Simulation summary

the reaction CH3C(CH2)(O)C(CH2)CH2* + O* → CH3C(CH2)(O)C(CH)CH2* + OH* on Ru(10-11)
functional: RPBE//rev-vdW-DF2
remark: not checked against measurements
ΔEr (each adsorbed species calculated separately): 0.36 eV